{"compound": "Cu2ZnSnSeS3", "space_group": "P1, no. 1", "method": "r²SCAN", "Sn 5p orbital occupancy per atom": 2.0, "Se 4p orbital occupancy per atom": 4.8, "DOS-weighted average of E − E_VBM over occupied Se 4p states [eV]": -3.64, "S 3p orbital occupancy per atom": 4.9, "DOS-weighted average of E − E_VBM over occupied S 3p states [eV]": -4.20}
{"compound": "KYbP2O7", "space_group": "P21/c, no. 14", "method": "r²SCAN", "elastic tensor component C11 [GPa]": 48.7, "elastic tensor component C12 [GPa]": 21.6, "elastic tensor component C13 [GPa]": 18.1, "elastic tensor component C22 [GPa]": 95.1, "elastic tensor component C23 [GPa]": 15.0, "elastic tensor component C33 [GPa]": 102}
{"compound": "thortveitite-type Cd2As2O7", "space_group": "C2/m", "method": "r2SCAN shifted to the HSE06 gap", "index of refraction at 589 nm for light polarized 17° from the c-axis": 1.81, "refractive index n along [010] at λ = 589 nm": 1.83, "index of refraction at 28° to the a-axis for a wavelength of 589 nm": 1.84}
{"compound": "Ba4Mn3AmO12", "space_group": "R-3m", "method": "r2SCAN+U", "electron effective mass mn* (density of states) [m₀]": 19, "effective density of states in the conduction band at 300 K [cm^-3]": 2.1e+21, "ΔE to next CB (same spin) [eV]": 0.00, "hole eff. mass [m₀]": 21, "density of states effective mass of holes [m₀]": 11, "300 K effective density of valence-band states NV [cm^-3]": 9.4e+20}
{"compound": "AmVSi2O7", "space_group": "C2", "method": "r2SCAN+U", "E_form [eV per atom]": -3.0}
{"compound": "MoIr5", "space_group": "P-62m", "method": "r²SCAN", "perceptual lightness L*": 85, "CIELAB a* (+ red, − green)": 1, "b* (CIELAB color)": 1, "C*ab": 1}
{"compound": "Ba5Mg", "space_group": "P4/mmm, no. 123", "method": "r²SCAN", "volume per atom [Å^3/atom]": 59}
{"compound": "Mg3Au3Ga8", "space_group": "Immm", "method": "r²SCAN", "Im ε_inter at ħω = 0.5 eV": 59, "Im ε_inter at ħω = 0.75 eV": 43, "Im ε_inter at ħω = 1 eV": 52, "Im ε_inter at ħω = 1.25 eV": 65, "Im ε_inter at ħω = 1.5 eV": 55, "Im ε_inter at ħω = 2 eV": 35}
{"compound": "RbCdAuSe2", "space_group": "Cmme", "method": "r2SCAN+rVV10", "E above hull [meV per atom]": 0.0, "E_coh [eV per atom]": 3.07, "density [g/cm³]": 6.44, "spin-orbit-corrected formation energy per atom [eV per atom]": -0.783}
{"compound": "γ-sodium tetraborate", "space_group": "P-1, no. 2", "method": "r²SCAN", "splitting of the top two valence bands [eV]": 0.00}
{"compound": "La2AlSn8", "space_group": "P4/mmm, no. 123", "method": "r²SCAN", "DOS at the Fermi level (SOC included) [per eV per atom]": 0.53}
{"compound": "GaPSe2S2", "space_group": "P222, no. 16", "method": "r2SCAN+rVV10", "splitting of the top two valence bands [eV]": 0.72}